First-principles data

When Hf₃Ag₂ [I4/mmm] is calculated with r2SCAN meta-GGA, the formation energy per atom is -0.03 eV/atom. We ran r²SCAN+rVV10 on C₉H₆CoN₈O₂ [C2] and found that its B_0 is 30 GPa. When TaFe₄Co [F4̄3m] is calculated with r2SCAN meta-GGA, the theoretical bandgap energy is 0.00 eV. When Fr₂TcF₆ [P3̄m1] is calculated with r2SCAN meta-GGA, the average volume per atom is 20.0 Å³ per atom. When PmScS3 [Pnma] is calculated with r2SCAN meta-GGA, the zz component of the Sc electric-field-gradient tensor in its principal axis system is 1.43 ×10²¹ V/m², the Sc quadrupolar asymmetry parameter η_Q is 0.42, the magnitude of the Sc quadrupole coupling constant is 7.59 MHz and the highest-frequency Sc NQR line is 1.60 MHz. We ran r2SCAN meta-GGA on Ir2Al9 [P21/c] and found that its absorption cross section per particle volume (C_abs/V) for a small sphere immersed in water, 400 to 700 nm is 9.7 μm²/μm³ and its absorption cross section per particle volume (C_abs/V) for a small sphere immersed in water, 700 to 1350 nm is 3.7 μm²/μm³. We ran r2SCAN meta-GGA on Ti2Pd2InBi [I-42d] and found that its dE_g/dP is 5.0 meV/GPa, its theoretical volume deformation potential of the band gap a_V is -0.59 eV, its theoretical change in the smallest direct energy gap per unit volumetric strain is -0.59 eV and its inverse volume compressibility is 118 GPa. We ran r²SCAN+U shifted to the HSE06 gap on BiZnFeO₅ [P2₁/c] and found that its refractive index extrapolated to infinite wavelength is 2.18, its high-frequency dielectric constant is 4.74, its RI at 589 nm is 2.41, its optical birefringence (λ → ∞) is 0.191, its birefringence at 589 nm is 0.212 and its direct absorption edge (α = 1 μm⁻¹) is 1.93 eV.